With r2SCAN+rVV10, we obtain for a substrate-free Hf₀.₅Zr₀.₅O₂ film 5 cation layers thick, cut parallel to the (101) plane of the tetragonal P42/nmc crystal (indexed on a 3.6 × 3.6 × 5.2 Å cell, Hf and Zr in alternate planes, bare) (remark: not checked against measurements) an average bond length d_avg of surface O coordinated to 3 metal atoms of 2.23 angstrom, an average net atomic charge (Bader) of surface oxygen with 3 cation neighbors of -1.34 e, an average bond length d_avg of surface O coordinated to 4 metal atoms of 2.20 angstrom and an average net atomic charge (Bader) of surface oxygen with 4 cation neighbors of -1.33 e.
Calculations on a substrate-free HfO₂ film 6 cation layers thick, cut parallel to the (001) plane of the tetragonal P42/nmc crystal (indexed on a 3.6 × 3.6 × 5.2 Å cell, with 4 H2O taken up on each face per 25 Å² cell) with r2SCAN+rVV10 (remark: not checked against measurements; the film left that phase as it relaxed, and what it became depends on the search; some molecules are loosely bound and turn easily; sensitive to the arrangement of H) yield an average bond length d_avg of O coordinated to 3 metal atoms at the surface with lower E_vac of 2.12 angstrom, a mean net Bader charge of O with 3 nearest-neighbor cations at the face with the lower E_vac of -1.33 e, an average bond length of 1-fold cation-coordinated OH at the termination with the lower vacuum level of 2.14 angstrom, a mean Bader charge on OH coordinated to 1 cation on the lower-vacuum-level side of -0.70 e, an average cation–OH bond length for OH coordinated to 2 cations on the lower-vacuum-level face of 2.13 angstrom and a mean Bader charge on OH coordinated to 2 cations on the lower-vacuum-level side of -0.67 e.
With r2SCAN+rVV10, we obtain for a free-standing (100) slab of polar orthorhombic (Pca21) ZrO₂ with 6 cation layers (polar axis c, with 4 H2O taken up on each face per 26 Å² cell) (remark: not checked against measurements; some molecules are loosely bound and turn easily; sensitive to the arrangement of H) an average bond length d_avg of O coordinated to 3 metal atoms at the surface with lower E_vac of 2.14 angstrom, a mean net Bader charge of O with 3 nearest-neighbor cations at the face with the lower E_vac of -1.34 e, an average bond length of 1-fold cation-coordinated OH at the termination with the lower vacuum level of 2.16 angstrom, a mean Bader charge on OH coordinated to 1 cation on the lower-vacuum-level side of -0.71 e, an average cation–OH bond length for OH coordinated to 2 cations on the lower-vacuum-level face of 2.15 angstrom and a mean Bader charge on OH coordinated to 2 cations on the lower-vacuum-level side of -0.68 e.